[r2SCAN] Ba2Mg3AuSn4 (P-4m2): unscreened free-carrier plasma energy ħω_p = 3.51 eV, lowest principal unscreened plasma frequency = 2.18 eV, lowest plasmon energy = 11.22 eV, α_s (opaque sample) = 45 %, daylight transmittance of a 10 nm film = 25 %, spectral width of the indefinite-permittivity range = 0.34 eV
[r2SCAN] DyCd3 (Cmcm): unscreened free-carrier plasma energy ħω_p = 4.69 eV, lowest principal unscreened plasma frequency = 3.98 eV, lowest plasmon energy = 10.56 eV, plasmonic quality factor −ε_1/ε_2 at 633 nm = 0.52, α_s (opaque sample) = 36 %, daylight transmittance of a 10 nm film = 30 %
[r2SCAN] SrPt2P (P6222, no. 180): unscreened free-carrier plasma energy ħω_p = 2.59 eV, lowest principal unscreened plasma frequency = 2.47 eV, lowest plasmon energy = 12.13 eV, α_s (opaque sample) = 51 %, daylight transmittance of a 10 nm film = 29 %, spectral width of the indefinite-permittivity range = 0.00 eV
[r2SCAN] RuIrGa2 (Fm-3m, no. 225): unscreened free-carrier plasma energy ħω_p = 6.66 eV, lowest plasmon energy = 19.79 eV, α_s (opaque sample) = 44 %, daylight transmittance of a 10 nm film = 35 %, average interband dielectric loss factor ε″ over the 800–2500 nm band = 7.4
[r2SCAN] IrPt2Zn4 (Cmmm, no. 65): unscreened free-carrier plasma energy ħω_p = 4.68 eV, lowest principal unscreened plasma frequency = 3.58 eV, lowest plasmon energy = 13.70 eV, plasmonic quality factor −ε_1/ε_2 at 633 nm = 0.46, α_s (opaque sample) = 35 %, daylight transmittance of a 10 nm film = 27 %
[r2SCAN] NiPdCuAl (I-4m2): unscreened free-carrier plasma energy ħω_p = 6.52 eV, lowest principal unscreened plasma frequency = 5.47 eV, lowest plasmon energy = 16.68 eV, plasmonic quality factor −ε_1/ε_2 at 633 nm = 0.49, α_s (opaque sample) = 35 %, daylight transmittance of a 10 nm film = 30 %
[r2SCAN] Cu3Te2Se (Imm2, no. 44): unscreened free-carrier plasma energy ħω_p = 4.91 eV, lowest principal unscreened plasma frequency = 4.22 eV, lowest plasmon energy = 2.59 eV, transparency bandwidth above the plasmon resonance = 0.00 eV, plasmonic quality factor −ε_1/ε_2 at 633 nm = 3.8, α_s (opaque sample) = 28 %
[r2SCAN] CaZn4Ge3 (P4/mmm, no. 123): unscreened free-carrier plasma energy ħω_p = 3.20 eV, lowest principal unscreened plasma frequency = 2.90 eV, lowest plasmon energy = 14.22 eV, α_s (opaque sample) = 45 %, daylight transmittance of a 10 nm film = 17 %, spectral width of the indefinite-permittivity range = 0.00 eV
[r2SCAN] CaNi4Zn8 (I4/mmm): unscreened free-carrier plasma energy ħω_p = 5.70 eV, lowest principal unscreened plasma frequency = 4.32 eV, lowest plasmon energy = 13.02 eV, plasmonic quality factor −ε_1/ε_2 at 633 nm = 0.17, α_s (opaque sample) = 34 %, daylight transmittance of a 10 nm film = 26 %
[r2SCAN] MgTa4Pt5 (P4/mmm, no. 123): unscreened free-carrier plasma energy ħω_p = 5.34 eV, lowest principal unscreened plasma frequency = 3.48 eV, lowest plasmon energy = 14.68 eV, plasmonic quality factor −ε_1/ε_2 at 633 nm = 0.25, α_s (opaque sample) = 36 %, daylight transmittance of a 10 nm film = 19 %
[r2SCAN] AlB2-type niobium diboride (P6/mmm, no. 191): unscreened free-carrier plasma energy ħω_p = 8.66 eV, lowest principal unscreened plasma frequency = 8.53 eV, lowest plasmon energy = 23.51 eV, plasmonic quality factor −ε_1/ε_2 at 633 nm = 0.66, α_s (opaque sample) = 25 %, daylight transmittance of a 10 nm film = 23 %
[r2SCAN] Zr4In (Imma): unscreened free-carrier plasma energy ħω_p = 2.30 eV, lowest principal unscreened plasma frequency = 1.88 eV, lowest plasmon energy = 15.76 eV, plasmonic quality factor −ε_1/ε_2 at 633 nm = 0.07, α_s (opaque sample) = 40 %, daylight transmittance of a 10 nm film = 22 %
[r2SCAN] Sc6AuC4 (Cmcm, no. 63): unscreened free-carrier plasma energy ħω_p = 2.09 eV, lowest principal unscreened plasma frequency = 0.92 eV, lowest plasmon energy = 12.65 eV, α_s (opaque sample) = 53 %, daylight transmittance of a 10 nm film = 29 %, spectral width of the indefinite-permittivity range = 0.11 eV
[r2SCAN] Hf3Zr7Ga3Sb3 (P-62m, no. 189): unscreened free-carrier plasma energy ħω_p = 2.44 eV, lowest principal unscreened plasma frequency = 2.12 eV, lowest plasmon energy = 17.17 eV, α_s (opaque sample) = 47 %, daylight transmittance of a 10 nm film = 22 %, spectral width of the indefinite-permittivity range = 0.00 eV
[r2SCAN] ZrCuSiP (P4/nmm): unscreened free-carrier plasma energy ħω_p = 3.26 eV, lowest principal unscreened plasma frequency = 2.20 eV, lowest plasmon energy = 18.91 eV, α_s (opaque sample) = 49 %, daylight transmittance of a 10 nm film = 24 %, spectral width of the indefinite-permittivity range = 0.00 eV
[r2SCAN] BaMg2In2 (P4/mmm, no. 123): unscreened free-carrier plasma energy ħω_p = 4.69 eV, lowest principal unscreened plasma frequency = 4.39 eV, lowest plasmon energy = 9.94 eV, plasmonic quality factor −ε_1/ε_2 at 633 nm = 0.87, α_s (opaque sample) = 37 %, daylight transmittance of a 10 nm film = 39 %
[r2SCAN] AgAu5Zn6 (Immm, no. 71): unscreened free-carrier plasma energy ħω_p = 8.47 eV, lowest principal unscreened plasma frequency = 8.29 eV, plasmonic quality factor −ε_1/ε_2 at 633 nm = 1.2, α_s (opaque sample) = 18 %, daylight transmittance of a 10 nm film = 30 %, spectral width of the indefinite-permittivity range = 0.00 eV
[r2SCAN+rVV10] ScZrTe3 (C2/m, no. 12): unscreened free-carrier plasma energy ħω_p = 3.06 eV, lowest principal unscreened plasma frequency = 2.21 eV, lowest plasmon energy = 16.90 eV, α_s (opaque sample) = 61 %, daylight transmittance of a 10 nm film = 35 %, spectral width of the indefinite-permittivity range = 0.00 eV
[r2SCAN] CuGa2 (I4/mcm, no. 140): unscreened free-carrier plasma energy ħω_p = 9.45 eV, lowest principal unscreened plasma frequency = 9.34 eV, lowest plasmon energy = 14.38 eV, plasmonic quality factor −ε_1/ε_2 at 633 nm = 0.55, α_s (opaque sample) = 19 %, daylight transmittance of a 10 nm film = 10 %
[r2SCAN] ZrTi2NbN4 (P2/m, no. 10): unscreened free-carrier plasma energy ħω_p = 6.93 eV, lowest principal unscreened plasma frequency = 6.45 eV, lowest plasmon energy = 15.31 eV, plasmonic quality factor −ε_1/ε_2 at 633 nm = 3.4, α_s (opaque sample) = 19 %, daylight transmittance of a 10 nm film = 58 %
[r2SCAN] HfZr2P (Cmcm): unscreened free-carrier plasma energy ħω_p = 2.94 eV, lowest principal unscreened plasma frequency = 2.50 eV, lowest plasmon energy = 18.30 eV, α_s (opaque sample) = 46 %, daylight transmittance of a 10 nm film = 21 %, spectral width of the indefinite-permittivity range = 0.00 eV
[r2SCAN] trigonal BaSi2 (P-3m1): unscreened free-carrier plasma energy ħω_p = 3.45 eV, lowest principal unscreened plasma frequency = 2.92 eV, lowest plasmon energy = 11.69 eV, α_s (opaque sample) = 58 %, daylight transmittance of a 10 nm film = 34 %, spectral width of the indefinite-permittivity range = 0.00 eV
[r2SCAN] RhIrIn4 (P4/mmm, no. 123): unscreened free-carrier plasma energy ħω_p = 6.07 eV, lowest principal unscreened plasma frequency = 4.57 eV, lowest plasmon energy = 12.24 eV, plasmonic quality factor −ε_1/ε_2 at 633 nm = 0.17, α_s (opaque sample) = 44 %, daylight transmittance of a 10 nm film = 56 %
[r2SCAN] ordered Sr0.5Ca2.5Cd2 (P4/mmm, no. 123): unscreened free-carrier plasma energy ħω_p = 4.66 eV, lowest principal unscreened plasma frequency = 3.98 eV, lowest plasmon energy = 8.57 eV, plasmonic quality factor −ε_1/ε_2 at 633 nm = 0.92, α_s (opaque sample) = 31 %, daylight transmittance of a 10 nm film = 50 %
[r2SCAN] MgNi2In (P4/mmm, no. 123): unscreened free-carrier plasma energy ħω_p = 6.03 eV, lowest principal unscreened plasma frequency = 5.80 eV, lowest plasmon energy = 13.60 eV, plasmonic quality factor −ε_1/ε_2 at 633 nm = 0.31, α_s (opaque sample) = 39 %, daylight transmittance of a 10 nm film = 41 %
[r2SCAN] YZnIn (P63mc): unscreened free-carrier plasma energy ħω_p = 2.36 eV, lowest principal unscreened plasma frequency = 1.52 eV, lowest plasmon energy = 12.85 eV, plasmonic quality factor −ε_1/ε_2 at 633 nm = 0.20, α_s (opaque sample) = 45 %, daylight transmittance of a 10 nm film = 27 %
[r2SCAN] LaTc2Si2B (P4/mmm, no. 123): unscreened free-carrier plasma energy ħω_p = 2.22 eV, lowest principal unscreened plasma frequency = 2.02 eV, lowest plasmon energy = 16.48 eV, α_s (opaque sample) = 48 %, daylight transmittance of a 10 nm film = 31 %, spectral width of the indefinite-permittivity range = 0.00 eV
[r2SCAN] La3Ir2Ge4 (C2/m, no. 12): unscreened free-carrier plasma energy ħω_p = 2.86 eV, lowest principal unscreened plasma frequency = 1.98 eV, lowest plasmon energy = 14.13 eV, α_s (opaque sample) = 50 %, daylight transmittance of a 10 nm film = 31 %, spectral width of the indefinite-permittivity range = 0.00 eV
[r2SCAN] CaIrP (I41md, no. 109): unscreened free-carrier plasma energy ħω_p = 3.12 eV, lowest principal unscreened plasma frequency = 2.83 eV, lowest plasmon energy = 16.46 eV, plasmonic quality factor −ε_1/ε_2 at 633 nm = 0.22, α_s (opaque sample) = 46 %, daylight transmittance of a 10 nm film = 33 %
[r2SCAN] Mg4PtAu (R-3m, no. 166): unscreened free-carrier plasma energy ħω_p = 6.16 eV, lowest principal unscreened plasma frequency = 5.94 eV, lowest plasmon energy = 8.04 eV, plasmonic quality factor −ε_1/ε_2 at 633 nm = 1.3, α_s (opaque sample) = 24 %, daylight transmittance of a 10 nm film = 28 %
[r2SCAN] CaMgGa2 (P4/mmm, no. 123): unscreened free-carrier plasma energy ħω_p = 6.78 eV, lowest principal unscreened plasma frequency = 4.69 eV, lowest plasmon energy = 12.61 eV, plasmonic quality factor −ε_1/ε_2 at 633 nm = 1.5, α_s (opaque sample) = 25 %, daylight transmittance of a 10 nm film = 35 %
[r2SCAN] EuCuAs (P63/mmc, no. 194): unscreened free-carrier plasma energy ħω_p = 1.59 eV, lowest principal unscreened plasma frequency = 0.99 eV, lowest plasmon energy = 13.72 eV, α_s (opaque sample) = 63 %, daylight transmittance of a 10 nm film = 28 %, spectral width of the indefinite-permittivity range = 0.00 eV